Crystal; System; Method; Remark; Result
reaction CH3N* → CH2N* + H* on Ru/Si-terminated CsCl-type RuSi(110); -; rev-vdW-DF2; not checked against measurements; reaction energy (each species adsorbed separately) 0.23 eV
zinc blende gallium monoarsenide; V(Ga)–V(As) complex, charge -1, spin 1/2, about Cs symmetry, nucleus: Ga with 4 As at 2.45 to 2.47 Å, 4.07 Å from the atom with the most spin; PBEsol on HSE06 geometries; this charge is never the stable one; net spin on the atom (in its Voronoi cell) 0.020 electrons
gaseous Zr(OEt)4; name: tetraethoxozirconium; ωB97M-V//ωB97X-D3(BJ); -; change in the cation's energy on relaxing from the neutral's geometry -0.70 eV
charge-compensated Sc-doped tetragonal ZrO2 (P42/nmc) with Sc on 6.25% of cation sites and vacancies on 1.56% of O sites; clamped to the polar phase's (001) plane at -2% biaxial strain, in its own lowest orientation, one quasi-random Zr30Sc2O63 cell; DFT-PBEsol; the same calculation in r2SCAN+rVV10 missed its lab check; energy relative to the polar Pca21 film -2.0 meV per formula unit